Calculated properties

Task: estimate the r2SCAN+rVV10 result for Hf(NEt2)4 adsorbed on α-cristobalite SiO2(101) with 4.9 single silanols per nm² (coverage 0.61 per nm², intact) (remark: at best metastable, as a reacted form is lower in r2SCAN+rVV10).
Answer: shortest hydrogen bond (O-H···N, from the surface's H to the acceptor) 1.78 Å, largest change in Hf-N bond length on adsorption 0.035 Å and largest change in C-N bond length on adsorption 0.015 Å